Computed values

| Compound | Space group | System | Method | Remark | Result |
|---|---|---|---|---|---|
| cubic BAs | F-43m | calcium on the boron site | r²SCAN with HSE06 band edges | not converged with the cell's size; this method missed its lab check | transition level above valence band (+1/0) 0.37 eV; transition level below conduction band (+1/0) 1.46 eV |
| Si(111), with one Cl on each top Si atom | - | surface Si atom (bonded to 3 Si, and to O of the adsorbate; 3.0 Å below the adsorbate-free surface's top heavy atom; one of 2 alike) beside reacted RuO4 (split into ClO2Ru (with Cl from the slab, on Si) and 2 × O (on Si)), coverage 0.87 per nm² | PBEsol ΔSCF on r²SCAN+rVV10 geometries | its lab check passed, but had no case like this; other products may be lower | core-level Si 2p3/2 binding energy (from the vacuum level of the adsorbate-free surface, calibrated to one measured line) 105.54 eV; core-level Si 2p3/2 binding-energy shift (relative to the substrate's own line) 0.40 eV |
| AlAs | F-43m | As substituting for Al at the core of the As-core 90° Shockley partial, Burgers vector 1/6⟨112⟩, line along ⟨110⟩, glide plane (111), core structure: glide set, with the double-period reconstruction, one defect per 16.1 Å of line | r²SCAN | not checked against measurements | transition level above the bulk valence band (-1/-2, at the core) 0.96 eV; transition level above the bulk valence band (+2/+1, in the bulk) 0.39 eV; transition level above the bulk valence band (+1/0, in the bulk) 0.87 eV |
| baddeleyite (ZrO2) | - | nickel on the zirconium site, charge -1, spin 1/2, about C1 symmetry, nucleus: Ni with 6 O at 1.86 to 2.19 Å, part of the defect and with the most spin | PBEsol on HSE06 geometries | transition-metal guests' couplings missed their lab check; the orbital term is left out, and may be large | axial ⁶¹Ni hyperfine coupling b (A∥ = a + 2b) -64.8 MHz |
| V_O–2F complex near the interface of a-Al2O3 on a-SiO2 | - | 1.7 Å into the amorphous SiO2 from interface 1 | HISS | one site in one model; includes a wider rearrangement of the stack; not checked against measurements | passivation reaction energy (negative if exothermic) exchanging atoms with F2 molecules (Fermi level at mid-gap of amorphous Al2O3) -9.47 eV; passivation reaction energy (negative if exothermic) from 2 HF, releasing H2 (Fermi level at mid-gap of amorphous Al2O3) -3.39 eV |
| the reaction CH3NCH* → CH3N* + CH* on Al-terminated NiAl(100) | - | - | harmonic transition-state theory on rev-vdW-DF2 | this method missed its lab check on barriers | log10 of the forward rate constant in s⁻¹ (200 °C) 1.7; log10 of the forward rate constant in s⁻¹ (300 °C) 3.8; log10 of the forward rate constant in s⁻¹ (400 °C) 5.4; log10 of the backward rate constant in s⁻¹ (300 °C, per site at unit coverages) 2.6 |
| H3PO4-assisted hydrolysis of the Si–H bond of the silicon cluster model Si(SiH3)2F-H in aqueous solution | - | 3 further explicit waters, etchant at 1 mol/L, associative path | ωB97M-V/SMD//B3LYP-D4 | this method missed its lab check | gas-phase electronic part of the Gibbs energy barrier at 25 °C 30.4 kJ/mol; continuum solvation part of the Gibbs energy barrier at 25 °C 13.4 kJ/mol; zero-point part of the Gibbs energy barrier at 25 °C -11.5 kJ/mol; thermal enthalpy part of the Gibbs energy barrier at 25 °C -0.4 kJ/mol; entropic (-TΔS) part of the Gibbs energy barrier at 25 °C 54.8 kJ/mol |
| α-quartz SiO2 | P3221 | carbon–copper complex (C_O–Cu_i), charge +2, spin 1/2, about C1 symmetry, nucleus: Cu with 2 O at 1.86 to 1.89 Å and 1 C at 2.11 Å, part of the defect, 2.11 Å from the atom with the most spin | HSE06 | transition-metal guests' couplings missed their lab check; may be spin-contaminated; much of the isotropic part may be the PAW potential's error; the orbital term is left out, and may be large | principal ⁶³Cu hyperfine value (smallest in size) 17.4 MHz; principal ⁶³Cu hyperfine value (middle in size) 417 MHz; principal ⁶³Cu hyperfine value (largest in size) 741 MHz; core-polarization part of the isotropic ⁶³Cu hyperfine coupling 154 MHz |
| amorphous GaZnO_x (Ga/Zn = 2/1) | - | O atom (neighbours Ga at 1.85 Å (which has 4 O), Ga at 1.87 Å (3 O), Zn at 1.93 Å (4 O); 2.94 Å from the defect) at an O vacancy holding one H (charge -1; as H on metal; the missing O was bonded to 3 Ga; nearest metals Ga at 1.7 Å, Ga at 1.8 Å, Ga at 2.2 Å, Zn at 2.9 Å and Ga at 3.1 Å) | r²SCAN | such values missed their lab check; a learned potential made the glass; metals trap two of the electrons | quadrupole coupling C_Q of ¹⁷O 4.85 MHz; field-gradient asymmetry η 0.46 |
| O3/amorphous Al2O3 adsorption system with a bare substrate | - | coverage 0.90 per nm², intact | rev-vdW-DF2//r²SCAN+rVV10 | not checked against measurements; one small patch, and a learned potential made the glass | adsorption energy (negative if bound) -1.05 eV |
| amorphous InGaZnO_x (In/Ga/Zn molar ratio 2/1/1) | - | In atom (neighbours O at 2.08, 2.10, 2.18, 2.25, 2.30 and 2.55 Å; nearest metal Ga at 3.11 Å; 2.35 Å from the defect) at an O vacancy with one H 2.4 Å away (charge 0; as H on metal; the missing O was bonded to 1 In and 2 Ga; the metals nearest to the vacant site are In at 1.8 Å, In at 2.4 Å, Ga at 2.6 Å, Zn at 3.0 Å and Ga at 3.5 Å) | r²SCAN | a learned potential made the glass; this form is never the stable one in HSE06 | net s spin on the atom (in its PAW sphere) 0.000 electrons; net p spin on the atom (in its PAW sphere) 0.002 electrons; net d spin on the atom (in its PAW sphere) 0.005 electrons |
| adsorbed Ag 2-mer on O-modified W(110) (2×1 adlayer, θ = 1/2, threefold-coordinated sites) | - | lowest flat-lying form | r²SCAN+rVV10 | - | shortest Ag-Ag distance within the cluster 2.80 Å; shortest distance to a surface W atom 2.80 Å; net Bader charge on the cluster -0.04 e; net Hirshfeld spin moment on the cluster 0.0 μB; adhesion energy against the free cluster frozen in this shape (positive if bound) 3.66 eV |
| wurtzite GaN | P63mc | Ir on Ga's site, charge -1, spin 3/2, about C3v symmetry, nucleus: Ga with 4 N at 1.91 to 1.95 Å, 3.25 Å from the atom with the most spin, mean of 3 alike | HSE06 | the isotropic part lacks core polarization | principal ⁶⁹Ga hyperfine value (smallest in size) 3.03 MHz; principal ⁶⁹Ga hyperfine value (middle in size) 4.37 MHz; principal ⁶⁹Ga hyperfine value (largest in size) 5.68 MHz |
| reaction Ru(acac)2(CO)2* + O* → Ru(acac)2(CO)* + CO2* on Ru(0001) precovered with 7.5 O per nm² | - | 1.59 nm² cell, acac: acetylacetonate | rev-vdW-DF2 | this method missed its lab check on clean surfaces' barriers; only an estimate, as no saddle converged | activation barrier from the separately adsorbed reactants 1.78 eV |
| AlN(0001), with OH on three in four of the top Al atoms and H2O on the rest | - | etch step *Al + *OH + HCl(g) → *Al-Cl + H2O(g) (HCl turning OH into H2O), 1.00 nm² cell | HSE06-D3(BJ)//r²SCAN+rVV10 | not checked against measurements; includes a rearrangement after desorption; other bonds change too; the polar slab has an unscreened field; the surface is metastable, as it has a lower form | desorption energy of the gaseous product 0.17 eV |
| monoclinic As2Se3 | - | gold on the arsenic site, on the 4e site with 3 Se neighbours at a mean 2.43 Å, with the pure elements as reservoirs | HSE06 | a lower state may be missing; not checked against measurements | formation energy with Fermi level at valence band top (charge 0) 1.51 eV |
| 2H-MoS2 | - | titanium–vacancy complex (Ti_Mo–V_S), 2H polytype, at the measured lattice, charge -2, atom: S with 1 Ti at 2.37 Å and 2 Mo at 2.37 Å, 2.4 Å from the defect | r²SCAN | the vacancy's electrons may be shared out unevenly | Bader charge of S (ground state) -0.79 e; change in the Bader charge of S (from the perfect crystal) -0.17 e |
| Ir atom inserted into amorphous Si4O5N2 | - | charge -1, mean over cells' lowest sites | r²SCAN | a learned potential made the glass | Bader charge of Ir -0.79 e; net spin moment 0.0 μB |
| amorphous InGaO_x (In/Ga = 1/5) | - | O atom (neighbours Ga at 1.81 Å (which has 4 O), Ga at 1.88 Å (5 O), In at 2.16 Å (5 O); 2.51 Å from the defect) at an O vacancy holding one H (charge -1; as H on metal; the missing O was bonded to 1 In and 2 Ga; nearest metals Ga at 1.3 Å, Ga at 2.0 Å, In at 2.2 Å, Ga at 3.5 Å and Ga at 3.6 Å) | LAK on r²SCAN geometries | such values missed their lab check; a learned potential made the glass; metals trap two of the electrons, and in HSE06 such forms are almost never as stable as charge +1 | quadrupole coupling C_Q of ¹⁷O 5.20 MHz; field-gradient asymmetry η 0.52 |
| β-Si3N4 (0001) surface without adsorbates | - | C atom (bonded to 3 H and C; 2.6 Å above the adsorbate-free surface's top heavy atom) of intact adsorbed AlEt3, coverage 0.67 per nm² | HSE06 ΔSCF on r²SCAN+rVV10 geometries | its lab check passed, but had no case like this; the surface is metastable, as it has a lower form; at best metastable, as a reacted form is lower | core-level C 1s binding energy (from the vacuum level of the adsorbate-free surface, calibrated to one measured line) 290.91 eV |
| gas-phase abstraction Mo((CH3)3CN)2(N(CH3)2)2 + OH → Mo(CH3C(CH2)(CH3)N)((CH3)3CN)(N(CH3)2)2 + H2O | - | - | PBE0-D3(BJ)//ωB97X-D3(BJ) | the same calculation in ωB97M-V missed its lab check on transition metals' reaction enthalpies; a species has a lower, rearranged form | reaction enthalpy at 298 K -63.5 kJ/mol |
| As vacancy near the interface of pseudomorphic In0.5Ga0.5P on GaAs(001) | - | 2.1 Å into the GaAs from interface 1, at a site bonded to 4 Ga | HSE06 | one site in one model; one charge is only metastable; this method missed its lab check | vertical level above valence band of GaAs (charge +2 to +1) 0.43 eV; relaxation energy after the vertical transition (charge +2 to +1) 0.67 eV; mass-weighted displacement ΔQ between the charge states (+2/+1) 11.0 amu^½ Å |
| ordered Hf0.5Zr0.5O2 | Pc | tungsten–vacancy complex (W_Hf–V_Hf), polar orthorhombic phase, Hf and Zr in alternate (001) planes, charge -1, spin 1/2, about C1 symmetry, nucleus: Zr with 7 O at 2.01 to 2.28 Å, 2.15 Å from the atom with the most spin | PBEsol on HSE06 geometries | this charge is never the stable one; the isotropic part is numerically unsure by about 3 MHz; the isotropic part lacks core polarization | isotropic ⁹¹Zr hyperfine coupling a 10.9 MHz |
| C-doped BP (F-43m, 3.12% of B sites substituted, 1.3×10²¹ cm⁻³) | - | periodic array of neutral dopants, at the undoped r2SCAN lattice, no spin-orbit coupling | LAK on r²SCAN geometries | the same calculation in HSE06 missed its lab check; the Fermi level is uncertain | Fermi level above the valence band edge 1.926 eV |
| Cl on O's site in amorphous InGaZnO4 (cooled at 270 K/ps) | - | mean over sites | HISS | a learned potential made the glass; not checked against measurements; a lower hop is often missed; one hop doesn't show how mobile it is; the sites that gave a value needn't be typical | lowest single-hop barrier (charge +1, Cl moves to another place) 1.82 eV |
| reaction Ti(CH3CH(CH3)O)* → Ti(CH3CH(CH2)O)* + H* on Si/Ti-terminated C54-TiSi2(131) (axes a < b < c) | - | - | rev-vdW-DF2 | the barrier may be too low, as DFT didn't follow the whole path | C-H distance in the transition state (breaking bond) 1.49 Å; magnitude of the transition state's imaginary frequency (rigid slab) 1126 cm-1; net Bader charge on the adsorbate in the transition state 0.22 e; zero-point correction to the forward barrier -0.17 eV |
| alpha-PbO2-type polymorph of TiO2 with 4 zinc and 8 tantalum co-substituted for titanium in every 12 formula units | - | lowest arrangement found, stress-free, space group P-1 | r²SCAN+rVV10 | not checked against measurements; the α-PbO2-type cell's phonons weren't tested | mean bond length of Ta 1.967 Å; effective coordination number of Ta 5.5; mean bond length of Zn 2.087 Å; effective coordination number of Zn 5.7 |
| amorphous In-Zn oxide (In:Zn = 1:5) | - | Zn atom (bonded to 3 O and 1 H; to 4 O without the defect; 1.76 Å from the defect) at an O vacancy holding two H (charge +2; as one H on metal and a hydroxyl; the missing O was bonded to 2 In and 2 Zn; nearest metals Zn at 1.9 Å, Zn at 1.9 Å, In at 2.6 Å, In at 2.9 Å and Zn at 3.3 Å) | r²SCAN | not checked against measurements; a learned potential made the glass; without the cell's charged background, about 0.2 eV higher per unit of positive charge; with the core hole its sign may differ | initial-state Zn 1s binding-energy shift (relative to its element's mean in the defect-free film) 0.48 eV; initial-state Zn 1s binding-energy shift (relative to the same atom without the defect) 0.63 eV |
| cubic Y2O3 | Ia-3 | nitrogen–silicon complex (N_O–Si_Y), charge +2, on the Y site with 6 O at 2.25 to 2.33 Å, atom: N with 1 O at 1.60 Å, 1 Si at 1.74 Å and 2 Y at 2.41 to 3.05 Å, part of the defect | PBEsol ΔSCF on r²SCAN geometries | such values missed their lab check | core-level N 1s binding-energy shift (relative to N on O's site at charge -1) 4.10 eV |
| gas-phase reaction Hf(CH3O)4 + CH3SH → Hf(CH3O)3(CH3S) + CH3OH | - | - | ωB97X-D3(BJ) | - | Hf-S distance (new bond in the first product) 2.44 Å; Hf-S Mayer bond order (new bond in the first product) 1.00; Hirshfeld charge on the Hf in the first product 0.77 e; H-O distance (new bond in the second product) 0.96 Å; H-O Mayer bond order (new bond in the second product) 0.98 |
| MgCl2(10-14) | - | ligand transfer Cl* + Si(CH3)3(NMe2) → NMe2* + SiCl(CH3)3, which hands NMe2 to a top Mg atom (originally bonded to 5 Cl), 1.56 nm² cell | ωB97M-V//r²SCAN+rVV10 | r2SCAN+rVV10 missed its lab check on barriers; includes a rearrangement after desorption | overall barrier (largest rise from any state to a later one, desorption included) 2.41 eV |
| near-interface V_O–H defect in the m-HfO2(001)/a-SiO2 stack | - | 0.2 Å into the monoclinic HfO2 from interface 1 | TASK | one site in one model; shallow levels aren't counted; the passivant doesn't stay bonded at the defect; the defect moves or rebonds away from this site; includes a wider rearrangement of the stack; its depth differs with its charge | stable charge with the Fermi level at the VBM of monoclinic HfO2 3 e; stable charge with the Fermi level at the CBM of monoclinic HfO2 -1 e |